Simulation summary

Na2CdH4 (space group P21/m, #11); r2SCAN meta-GGA; formation energy per atom: -0.1 eV/atom
BaBe4O5 (space group Cmcm, #63); r2SCAN meta-GGA; formation energy per atom: -2.8 eV/atom
orthorhombic LaScO3; r2SCAN meta-GGA; formation energy per atom: -3.8 eV/atom
BaReO4Cl (space group I-4, #82); r2SCAN meta-GGA; formation energy per atom: -2.3 eV/atom
YbZnSi (space group P63/mmc, #194); HSE06 hybrid DFT; formation energy per atom: -0.5 eV/atom
ZrBH (space group P63/mmc, #194); GGA-PBE; formation energy per atom: -0.8 eV/atom
ordered Ba0.5Ca0.5Mg2Sb2 (space group P-3m1, #164); r2SCAN meta-GGA; formation energy per atom: -0.9 eV/atom
Ru8B7P (space group C2); r2SCAN meta-GGA; formation energy per atom: -0.4 eV/atom
Cs2TlInF6 (space group Fm-3m, #225); PBE0; formation energy per atom: -2.6 eV/atom
CaAlSi (space group C2/m, #12); r2SCAN meta-GGA; formation energy per atom: -0.4 eV/atom
Ba3MnNbO7 (space group I4mm, #107); r²SCAN+U; formation energy per atom: -3.0 eV/atom
BiCoF6 (space group P42/mcm, #132); r²SCAN+U; formation energy per atom: -2.3 eV/atom